DFT results

HSEsol run on La2YScO6 [P21/c], +1.6% biaxial strain in the (001) plane finished: calculated band gap = 5.94 eV
r²SCAN run on HfCuPb [No. 62] finished: calculated band gap = 0.00 eV